Computed values

Formula; Symmetry; Case; Functional; Result
Ca3Lu4O9; R3; electrons; HSE06+SOC; "Seebeck coefficient S at T = 900 K and doping concentration 1e+18 cm⁻³ -526 μV K⁻¹; Seebeck coefficient S at T = 900 K and doping concentration 1e+19 cm⁻³ -330 μV K⁻¹; Seebeck coefficient S at T = 900 K and doping concentration 1e+20 cm⁻³ -149 μV K⁻¹"
monoclinic CaSi₇N₁₀; Pc; p-type conduction; HSE06+SOC; "Seebeck coefficient S at T = 900 K and doping concentration 1e+18 cm⁻³ 801 μV K⁻¹; Seebeck coefficient S at T = 900 K and doping concentration 1e+19 cm⁻³ 603 μV K⁻¹; Seebeck coefficient S at T = 900 K and doping concentration 1e+20 cm⁻³ 404 μV K⁻¹; Seebeck coefficient S at T = 900 K and doping concentration 1e+21 cm⁻³ 210 μV K⁻¹"